Computed values

formula  symmetry  system  method  result
Hf3SbAs2  P63/mmc  -  r2SCAN  shear modulus 57 GPa; Young's modulus 147 GPa
WTaO4  I41md  (101) slab  r2SCAN  surface energy 1.45 J/m2
TaN2  Pcca  -  r2SCAN  volume 9.9 Å³/atom
Ta3Fe7O18  P312  -  r2SCAN  energy above competing phases 76 meV/atom